First-principles data

| Crystal | Symmetry | Case | Method | Remark | Result |
|---|---|---|---|---|---|
| trigonal Pb2ZnSeTe2 | P3m1 | at 3 GPa | DFT (LDA) | - | bulk modulus 68 GPa |
| monoclinic ordered Sn0.5Si0.5O2 | C2 | +1% uniaxial strain along [001] | DFT (PBEsol) | - | lattice constant a 5.258 Å; lattice constant b 9.273 Å; lattice constant c 8.996 Å; density 3.192 g/cm³; mean distance to the nearest neighbour 1.700 Å; shortest distance from Sn to its first shell of neighbours 1.918 Å |
| rhombohedral SrAl2TiO6 | R32 | - | rigid-ion Morse (force field) | without LO-TO splitting | highest zone-center phonon 868 cm-1 |
| trigonal In2BNAs2 | P3m1 | - | PET-MAD-S 1.6 (machine-learned potential) | - | elastic constant C44 24.45 GPa |
| trigonal ZnS | P3m1 | +6.75% shear strain between [1-100] and [11-20] | PET-MAD-S 1.6+D3(BJ) (machine-learned potential) | - | energy relative to the unstrained cell 9.377 meV/atom; shear stress 2.378 GPa |
| ZrTiN2 | P4/mmm | +1.2% biaxial strain in the (001) plane | DFT (PBEsol) | - | density of states within about 0.2 eV of the Fermi level 0.437 states/eV per atom; mean Fermi velocity 7.042 10⁵ m/s |
| rhombohedral ordered In1.5Ga0.5S3 | R3 | +3% biaxial strain in the (0001) plane, other dimensions held | HSEsol | - | calculated smallest direct gap 0.985 eV |
| orthorhombic YSc3InN5 | Imm2 | at 10 GPa | DFT (r2SCAN) | - | volume 11.8 Å³/atom |
| Na3Cl2Br | I4/mmm | +3% biaxial strain in the (110) plane, other dimensions held | PW91 | - | calculated smallest direct gap 4.438 eV |
| cubic Rb2KAsF6 | Fm-3m | - | mBJ | - | calculated smallest direct gap 5.820 eV |
| tetragonal ZnSc2SiO6 | I4/m | - | DFT (LDA) | without LO-TO splitting | highest zone-center phonon 921 cm-1 |
| WMo3S2Se6 | Cm | -4.5% biaxial strain in the (100) plane | GFN1-xTB (tight binding) | doubtful: it relaxed to a cell whose proportions differ from the given one's by over 8% | electron effective mass 0.62 m_e |
| cubic ordered SnSe0.75S0.25 | Pm-3m | - | DFT (r2SCAN) | without LO-TO splitting | highest zone-center phonon 92 cm-1 |
| Hg6SeS2Te3 | P31m | - | PET-OMat-S (machine-learned potential) | without LO-TO splitting | highest zone-center phonon 230 cm-1 |
| NbMo3Si3Ge | Pm | - | DFT (PBEsol) | - | density of states within about 0.2 eV of the Fermi level 0.476 states/eV per atom |
| orthorhombic Hf3SiO8 | Cmmm | Pmmm order | DFT (r2SCAN) | - | formation energy -3.54 eV/atom |